| formula | symmetry | system | method | remark | substitution energy [eV] |
|---|---|---|---|---|---|
| Hg2Zn4Se3Te3 | P3m1, No. 156 | antimony dopant on a tellurium site (site 2 of 3), 1 in 9 | PBE+D3 | doubtful: it includes the strain energy of another functional's geometry | 0.99 |
| Hf3SSe4Te | P3m1, No. 156 | antimony dopant on a tellurium site, 1 in 4 | PET-OMat-S (machine-learned potential) | doubtful: it includes the strain energy of another functional's geometry | 1.32 |
| InAl3O6 | R3 | Sn substituting for Al (site 1 of 3), 1 in 12 | PBE+D3(BJ) | - | 6.23 |
| Al2AsSb | P-4m2, No. 115 | tellurium dopant on an arsenic site, 1 in 8 | PBEsol+D3(BJ) | doubtful: it includes the strain energy of another functional's geometry | 0.88 |
| intermetallic MgAg3 | I4/mmm, No. 139 | cadmium dopant on a magnesium site, 1 in 8 | GGA-PBEsol | - | 0.49 |
| In2Ga2SSe3 | P3m1 | Br substituting for S, 1 in 4 | MACE-MPA-0+D3(BJ) (machine-learned potential) | - | -0.01 |
| gallium aluminum nitride GaAlN2 | P3m1, No. 156 | germanium dopant on a gallium site, 1 in 9 | LDA | - | 2.77 |
| Sr4As2O | I4/mmm, No. 139 | lanthanum dopant on a strontium site (10-fold site), 1 in 20 | GGA-PBE | doubtful: it includes the strain energy of another functional's geometry | 0.41 |